DFT results

Task: estimate the HSE06 on r2SCAN geometries result for a Zn atom (bonded to 4 O; 2.88 Å from the defect) at interstitial H (charge -1; as H on metal; nearest metals Zn at 1.7 Å, In at 2.1 Å, Zn at 2.9 Å, In at 2.9 Å and Ga at 3.3 Å) in amorphous InGaZnO4 of low density (4.75 g/cm³) (remark: such values missed their lab check; a learned potential made the glass; usually not the lowest form at this charge).
Answer: ⁶⁷Zn quadrupolar coupling constant C_Q 30.3 MHz